Computed values

When a nickel substitutional on aluminum in 2H-AlN is calculated with r2SCAN meta-GGA, the width of the defect's emission band at half its height, at 300 K is 0.57 eV and the defect's Huang-Rhys factor is 7.3.